At the rev-vdW-DF2//r2SCAN+rVV10 level, the reaction HF(g) → HF(surface, split or whole) on AlN(10-10), with one NH2 on each top Al and one H on each top N, after adsorbing 6.5 HF per nm² (0.93 nm² cell) (remark: not checked against measurements) shows a mean reaction energy between zero coverage and this coverage of -1.62 eV and an interval-averaged reaction energy (coverage from 4.3/nm² to the current coverage) of -1.62 eV. At the RPBE//r2SCAN+rVV10 level, the reaction 1/2 Cl2(g) → Cl(surface) on Ge(100)-p(2×2) + 6.3 Cl/nm², adsorbed on the bare buckled-dimer surface (simulation cell with a 1.28 nm² cross-section parallel to the surface) (remark: r2SCAN+rVV10 missed its lab check on metals) shows a mean reaction energy between zero coverage and this coverage of -1.74 eV and an interval-averaged reaction energy (coverage from 4.7/nm² to the current coverage) of -1.64 eV. According to rev-vdW-DF2//r2SCAN+rVV10, the reaction H2O(g) → O(surface) + H2(g) on initially bare Al(111), after adsorbing 21.8 O per nm² (0.83 nm² cell) (remark: r2SCAN+rVV10 missed its lab check; a rebuilt layer, which a real surface needn't reach) has a mean reaction energy between zero coverage and this coverage of -2.51 eV. According to HSE06//r2SCAN+rVV10, the reaction H(surface) + HCl(g) → Cl(surface) + H2(g) on Si(110):H, one H on each top Si atom, after substituting Cl for 9.6 H per nm² (simulation cell with a 1.25 nm² cross-section parallel to the surface) (remark: r2SCAN+rVV10 missed its lab check on metals) has a mean reaction energy between zero coverage and this coverage of -0.37 eV and an interval-averaged reaction energy (coverage from 7.2/nm² to the current coverage) of -0.06 eV. According to RPBE//r2SCAN+rVV10, the reaction HCl(g) → Cl(surface) + 1/2 H2(g) on Cl-covered Ag(100) at a coverage of 12.0 Cl atoms/nm², starting from the clean surface (simulation cell with a 1.33 nm² cross-section parallel to the surface) (remark: r2SCAN+rVV10 missed its lab check; a rebuilt layer, which a real surface needn't reach) has a mean reaction energy between zero coverage and this coverage of -0.08 eV. According to r2SCAN+rVV10, the reaction HF(g) → HF(surface, split or whole) on HF/Y$_2$O$_3$(111) (bixbyite phase, coverage 9.3 nm⁻², clean starting surface) (simulation cell with a 1.94 nm² cross-section parallel to the surface) (remark: not checked against measurements; a rebuilt layer, which a real surface needn't reach) has a mean reaction energy between zero coverage and this coverage of -2.11 eV and an interval-averaged reaction energy (coverage from 6.2/nm² to the current coverage) of -1.50 eV. According to rev-vdW-DF2//r2SCAN+rVV10, the reaction 1/2 H2(g) → H(surface) on NiSi(010) (Pnma, b < a and b < c) with 3.5 H atoms per nm² adsorbed on the clean surface (simulation cell with a 1.13 nm² cross-section parallel to the surface) (remark: not checked against measurements; the starting surface has a lower form) has a mean reaction energy between zero coverage and this coverage of -0.51 eV and an interval-averaged reaction energy (coverage from 0.9/nm² to the current coverage) of -0.51 eV. At the rev-vdW-DF2//r2SCAN+rVV10 level, the reaction NH3(g) → N(surface) + 3/2 H2(g) on N-covered Cu(110) at a coverage of 11.2 N atoms/nm², starting from the clean surface (simulation cell with a 0.72 nm² cross-section parallel to the surface) (remark: r2SCAN+rVV10 missed its lab check; a rebuilt layer, which a real surface needn't reach) shows a mean reaction energy between zero coverage and this coverage of 1.57 eV. At the HSE06//r2SCAN+rVV10 level, the reaction 2 N(surface) + 3/2 O2(g) → 3 O(surface) + N2(g) on rearranged form of bare β-Si3N4(0001), after replacing 2 N by 3 O at 0.7 places per nm² (simulation cell with a 1.50 nm² cross-section parallel to the surface) (remark: not checked against measurements; its edge-sharing tetrahedra may be unusually reactive) shows a mean reaction energy between zero coverage and this coverage of -10.13 eV. According to (RPA+rSE)@PBEsol//r2SCAN+rVV10, the reaction O(surface) + 2 HCl(g) → 2 Cl(surface) + H2O(g) on initially bare bixbyite In2O3(111), after replacing 1.7 O per nm² by 2 Cl each (1.78 nm² cell) (remark: not checked against measurements) has a mean reaction energy between zero coverage and this coverage of -2.70 eV. According to r2SCAN+rVV10, the reaction O(surface) + Cl2(g) → 2 Cl(surface) + 1/2 O2(g) on clean rutile SnO$_2$(110) surface after O → 2 Cl exchange at 4.7 O sites per nm² (simulation cell with a 1.29 nm² cross-section parallel to the surface) (remark: not checked against measurements; sensitive to the slab's thickness) has a mean reaction energy between zero coverage and this coverage of -1.21 eV. At the r2SCAN+rVV10 level, the reaction O(surface) + 2 HF(g) → 2 F(surface) + H2O(g) on fluorinated ZrO$_2$($\bar{1}$11) (monoclinic, rearranged, with F) following O → 2 F substitution at 3.0 sites/nm² (simulation cell with a 1.33 nm² cross-section parallel to the surface) (remark: not checked against measurements; a rebuilt layer, which a real surface needn't reach) shows a mean reaction energy between zero coverage and this coverage of -1.37 eV and an interval-averaged reaction energy (coverage from 2.3/nm² to the current coverage) of -1.13 eV.